formula  space group  case  method  result  measured
UZn2P2O10  C2/m, no. 12  -  GGA-PBEsol  density ρ 5.123 g/cm³; average nearest-neighbor distance 1.679 angstrom; a 13.96 angstrom; cell length b 5.687 angstrom; c-axis lattice parameter 5.145 angstrom; mean bond length between the Zn site and its 4 nearest neighbours 2.054 angstrom  -
Ga2PN  Pmc2_1, no. 26  -  HSE06 hybrid DFT  density ρ 4.965 g/cm³; average nearest-neighbor distance 2.071 angstrom; a 3.513 angstrom; cell length b 6.100 angstrom; c-axis lattice parameter 5.756 angstrom; mean bond length between the N site and its 4 nearest neighbours 2.005 angstrom  -
cubic scandium dodecaboride  -  -  GGA-PBEsol  density ρ 2.893 g/cm³  density 2.836 g/cm³ (cubic, X-ray density)
C7H8P2O2  P-1, no. 2  -  rVV10  density ρ 1.440 g/cm³; average nearest-neighbor distance 1.205 angstrom; a 6.394 angstrom; cell length b 7.334 angstrom; c-axis lattice parameter 10.49 angstrom; average first-shell bond length around the P site 1.785 angstrom  -
Sc2MnGa  P4/mmm, no. 123  -  r2SCAN meta-GGA  density ρ 4.678 g/cm³; average nearest-neighbor distance 2.913 angstrom; a 3.380 angstrom; c-axis lattice parameter 6.666 angstrom; mean bond length between the Mn site and its 8 nearest neighbours 2.912 angstrom  -
Zn2CdMg4STe6  Cm, no. 8  -  r2SCAN meta-GGA  density ρ 4.404 g/cm³; average nearest-neighbor distance 2.637 angstrom; a 14.74 angstrom; cell length b 4.421 angstrom; c-axis lattice parameter 13.22 angstrom; cell angle beta (conventional cell) 95.37 deg  -
AgAlGeS4  C2, no. 5  -  r2SCAN meta-GGA  density ρ 3.521 g/cm³; average nearest-neighbor distance 2.257 angstrom; a 8.010 angstrom; cell length b 9.933 angstrom; c-axis lattice parameter 12.59 angstrom; cell angle beta (conventional cell) 108.5 deg  -
CuGe2SSe2  Imm2, no. 44  -  r2SCAN meta-GGA  density ρ 5.836 g/cm³; average nearest-neighbor distance 2.609 angstrom; a 3.797 angstrom; cell length b 5.280 angstrom; c-axis lattice parameter 11.32 angstrom; mean bond length between the Cu site and its 6 nearest neighbours 2.636 angstrom  -
WAlO4  Pmmm, no. 47  -  r2SCAN meta-GGA  density ρ 7.434 g/cm³; average nearest-neighbor distance 1.919 angstrom  WAlO4 (C2/m): density 7.69 g/cm³ (single crystal)
Cu2GaBSe4  Ama2  -  GGA-PBEsol  density ρ 5.669 g/cm³; average nearest-neighbor distance 2.188 angstrom; a 7.636 angstrom; cell length b 7.651 angstrom; c-axis lattice parameter 10.50 angstrom; mean bond length between the Cu site and its 4 nearest neighbours 2.386 angstrom  -
L12 Fe3Ge  -  +3% biaxial strain in the (001) plane  r2SCAN meta-GGA  density ρ 7.974 g/cm³; average nearest-neighbor distance 2.577 angstrom; min. Ge–1NN distance 2.577 angstrom; distance from germanium to the furthest atom in its first coordination sphere 2.669 angstrom; strain along the (001) plane normal -4.245 %  -
niobium diselenide  I4_1/a, no. 88  -  r2SCAN meta-GGA  density ρ 5.847 g/cm³; average nearest-neighbor distance 2.495 angstrom; a 17.76 angstrom; c-axis lattice parameter 7.227 angstrom; mean bond length between the Se site and its 3 nearest neighbours 2.608 angstrom  NbSe2 (P63/mmc): density 6.3 g/cm³
Cr2Ru3Rh3Cd4  Pmmm, no. 47  -  GGA-PBEsol  density ρ 10.85 g/cm³; average nearest-neighbor distance 2.647 angstrom; a 2.801 angstrom; cell length b 5.609 angstrom; c-axis lattice parameter 11.35 angstrom; mean bond length between the Cd site and its 14 nearest neighbours 2.978 angstrom  -
Au2Ag3  P2/m, no. 10  -  r2SCAN meta-GGA  density ρ 13.70 g/cm³; average nearest-neighbor distance 2.888 angstrom; a 7.109 angstrom; cell length b 2.915 angstrom; c-axis lattice parameter 8.735 angstrom; cell angle beta (conventional cell) 106.0 deg  -
BaLuLiS2Te  Cmcm, no. 63  -  r2SCAN meta-GGA  density ρ 5.200 g/cm³; average nearest-neighbor distance 2.613 angstrom; a 4.111 angstrom; cell length b 14.45 angstrom; c-axis lattice parameter 10.98 angstrom; mean bond length between the Li site and its 4 nearest neighbours 2.491 angstrom  -
SrMoWS6  C2/m, no. 12  -  HSE06 hybrid DFT  density ρ 4.374 g/cm³; average nearest-neighbor distance 2.385 angstrom; a 5.940 angstrom; cell length b 10.63 angstrom; c-axis lattice parameter 13.57 angstrom; cell angle beta (conventional cell) 97.39 deg  -